formula & symmetry & system & functional & remark & highest zone-center phonon [cm⁻¹] \\
\hline
ZrSn$_{2}$S$_{5}$Se & P3m1, no. 156 & - & MACE-MPA-0+D3(BJ) (machine-learned potential) & without LO-TO splitting & 346 \\
KHg2BSe2S2 & Pmn21 & - & DFT-PBEsol & without LO-TO splitting & 663 \\
TiTaCr4 & F-43m & - & DFT-r2SCAN & without LO-TO splitting & 420 \\
kesterite AgCuZnSnSe$_{4}$ & - & - & PET-OMat-S (machine-learned potential) & without LO-TO splitting & 202 \\
Cu$_{2}$ZnSiSSe$_{3}$ & Cm, no. 8 & - & DFT-PBEsol & without LO-TO splitting & 448 \\
TiWCoCu & Pmmm, no. 47 & +2% [001] uniaxial strain, lateral dimensions fixed & HISS & without LO-TO splitting & 345 \\
HfMo & Fd-3m, no. 227 & - & DFT-HSE06 & without LO-TO splitting & 182 \\
chalcopyrite NaPN$_{2}$ & - & - & DFT-PBEsol & without LO-TO splitting & 1085 \\